Q: What does DFT-r2SCAN give for Ba2Sc2O5 (Pbam)?
A: The position of the hole polaron level relative to the valence band edge is 1.35 eV and the EST(h⁺) is 0.513 eV.

Task: estimate the DFT-r2SCAN result for BaZnO2 (P3121).
Answer: position of the hole polaron level relative to the valence band edge 0.78 eV, EST(h⁺) 0.28 eV and depth of the small hole polaron state localised on oxygen 0.78 eV

Q: What does DFT-r2SCAN give for In2SnO5 (Cmcm)?
A: The position of the hole polaron level relative to the valence band edge is 1.60 eV and the EST(h⁺) is 0.49 eV.

Task: estimate the r²SCAN+rVV10 result for ZnH6C5O4 (P2/c).
Answer: position of the hole polaron level relative to the valence band edge 1.92 eV and EST(h⁺) 0.58 eV

Task: estimate the r²SCAN+rVV10 result for PbMg2F6 (P-31m).
Answer: position of the hole polaron level relative to the valence band edge 3.00 eV and EST(h⁺) 1.191 eV

Q: What does DFT-r2SCAN give for Ca4Sb2O9 (P-3c1)?
A: The position of the hole polaron level relative to the valence band edge is 2.16 eV, the EST(h⁺) is 0.71 eV and the depth of the small hole polaron state localised on oxygen is 2.16 eV.

Task: estimate the DFT-r2SCAN result for gamma-TeO2 (P212121).
Answer: position of the hole polaron level relative to the valence band edge 1.03 eV and EST(h⁺) 0.35 eV

Task: estimate the DFT-r2SCAN result for BiNbO4 (Pbcn).
Answer: position of the hole polaron level relative to the valence band edge 0.89 eV and EST(h⁺) 0.13 eV

Q: What does DFT-r2SCAN give for LiInSi2O6 pyroxene?
A: The position of the hole polaron level relative to the valence band edge is 2.39 eV and the EST(h⁺) is 0.928 eV.

Task: estimate the DFT-r2SCAN result for RbAgO2 (Cmcm).
Answer: position of the hole polaron level relative to the valence band edge 0.49 eV, EST(h⁺) 0.12 eV and depth of the small hole polaron state localised on oxygen 0.49 eV

Q: What does DFT-r2SCAN give for InVO4 (Cmcm)?
A: The position of the hole polaron level relative to the valence band edge is 1.23 eV and the EST(h⁺) is 0.33 eV.

Q: What does DFT-r2SCAN give for Ba2SiS4 (Pnma)?
A: The position of the hole polaron level relative to the valence band edge is 1.36 eV and the EST(h⁺) is 0.45 eV.

Q: What does r²SCAN+rVV10 give for NaHSO4·H2O (Cc)?
A: The position of the hole polaron level relative to the valence band edge is 3.53 eV and the EST(h⁺) is 1.54 eV.

Q: What does DFT-r2SCAN give for Ca2CeO4 (Pbam)?
A: The position of the hole polaron level relative to the valence band edge is 0.97 eV and the EST(h⁺) is 0.40 eV.

Q: What does r²SCAN+rVV10 give for BaNd2ZnO5 (I4/mcm)?
A: The position of the hole polaron level relative to the valence band edge is 1.16 eV and the EST(h⁺) is 0.35 eV.

Q: What does DFT-r2SCAN give for LiTmSiO4 (Pnma)?
A: The position of the hole polaron level relative to the valence band edge is 2.43 eV and the EST(h⁺) is 0.954 eV.

Task: estimate the DFT-r2SCAN result for scheelite-type SrWO4.
Answer: position of the hole polaron level relative to the valence band edge 1.78 eV and EST(h⁺) 0.541 eV

Q: What does DFT-r2SCAN give for KNaS2O7 (P-1)?
A: The position of the hole polaron level relative to the valence band edge is 2.67 eV and the EST(h⁺) is 1.144 eV.

Task: estimate the DFT-r2SCAN result for samarium gallium garnet (Sm3Ga5O12).
Answer: position of the hole polaron level relative to the valence band edge 1.77 eV and EST(h⁺) 0.535 eV

Task: estimate the r²SCAN+rVV10 result for Cs2MgTe2 (Ibam).
Answer: position of the hole polaron level relative to the valence band edge 0.31 eV and EST(h⁺) 0.02 eV

Q: What does DFT-r2SCAN give for alpha-LiAlH4?
A: The position of the hole polaron level relative to the valence band edge is 2.91 eV and the EST(h⁺) is 0.857 eV.

Q: What does r²SCAN+rVV10 give for Li7NbO6 (R3)?
A: The position of the hole polaron level relative to the valence band edge is 2.30 eV and the EST(h⁺) is 0.838 eV.

Q: What does r²SCAN+rVV10 give for Cs3(SeH)Se (P21/c)?
A: The position of the hole polaron level relative to the valence band edge is 0.86 eV and the EST(h⁺) is 0.391 eV.

Q: What does DFT-r2SCAN give for La3In5O12 (Ia-3d)?
A: The position of the hole polaron level relative to the valence band edge is 1.69 eV, the EST(h⁺) is 0.44 eV and the depth of the small hole polaron state localised on oxygen is 1.69 eV.

Q: What does DFT-r2SCAN give for RbCO2N5 (Cc)?
A: The position of the hole polaron level relative to the valence band edge is 2.00 eV and the EST(h⁺) is 0.866 eV.

Q: What does r²SCAN+rVV10 give for ilmenite-type MgSnO3 (R-3)?
A: The position of the hole polaron level relative to the valence band edge is 1.78 eV and the EST(h⁺) is 0.651 eV.

Q: What does r²SCAN+rVV10 give for C6O2F4 (P21/c)?
A: The position of the hole polaron level relative to the valence band edge is 0.68 eV and the EST(h⁺) is 0.293 eV.

Task: estimate the DFT-r2SCAN result for Ca4CdO5 (I4/m).
Answer: position of the hole polaron level relative to the valence band edge 0.92 eV and EST(h⁺) 0.327 eV

Q: What does DFT-r2SCAN give for Ga2SnO4 (Ama2)?
A: The position of the hole polaron level relative to the valence band edge is 1.97 eV and the EST(h⁺) is 0.90 eV.

Task: estimate the DFT-r2SCAN result for beta-Li3AsO4.
Answer: position of the hole polaron level relative to the valence band edge 2.32 eV and EST(h⁺) 0.871 eV

Task: estimate the DFT-r2SCAN result for Ti2SnO6 (P-31m).
Answer: position of the hole polaron level relative to the valence band edge 1.51 eV and EST(h⁺) 0.493 eV

Task: estimate the DFT-r2SCAN result for Sr3Ga2O6 (I4/mmm).
Answer: position of the hole polaron level relative to the valence band edge 0.82 eV and EST(h⁺) 0.241 eV